Simulation summary

Within r²SCAN, LiMg₂Zn₃Be₃ScSe₁₀ (space group Pm) is found to have an incompressibility of 57 GPa. Hf2GaAl (space group P21/c) was studied in r²SCAN, where its elastic shear modulus equals 77 GPa and its elastic modulus equals 193 GPa. Within r²SCAN, the NaSrSnSe(100) surface (space group F4̄3m) is found to have a surface energy γ of 0.2 J/m2. Within r²SCAN, the Nb₃ReOs(101̄0) surface (space group R3̄m) is found to have a vacuum work function of 3.9 eV.